Simulation summary

Crystal  Space group  Case  Functional  Remark  Substitution energy E_sub [eV]
AlB2-type ScB2  -  C_B, site fraction 1/16  rSCAN  doubtful: it includes the strain energy of another functional's geometry  0.50
triclinic NaAgCl6  No. 2  Br_Cl (3-fold site), site fraction 1/24  rVV10  -  0.16